First-principles data

When ordered Ba2Zr0.5Ti0.5SnO6 (space group I4/mmm, tetragonal) is calculated with r²SCAN (remark: doubtful), the hole effective mass m_h* harmonically averaged over directions is 1.466 m0.
We ran LDA on a two-dimensional (2D) nanosheet of BN (space group Fmm2, orthorhombic) (1L) and found that its hole effective mass m_h* harmonically averaged over directions is 0.627 m0.
We ran r²SCAN on AlB3N2AsP (space group Cm) (remark: doubtful) and found that its hole effective mass m_h* harmonically averaged over directions is 0.386 m0.
When Ga4Al2P3SbAs2 (space group Cm) is calculated with GGA-PBEsol, the hole effective mass m_h* harmonically averaged over directions is 0.173 m0.